DFT results

* hexagonal Hf5Ge3 [P63/mcm], Sc-on-Hf substitution (Sc(Hf)) (8-fold site), 1 in 20: SG4 density of states within about 0.4 eV of the Fermi level 0.519 states/eV per atom